DFT results

Formula  Symmetry  System  Theory  Remark  Calculated bandgap [eV]
NaLiNb₂Te₄  No. 164  -  HSE  -  0.83
KDySe2  R-3m  start: r²SCAN  GW (G0W0 from r2SCAN)  4f levels left out  3.58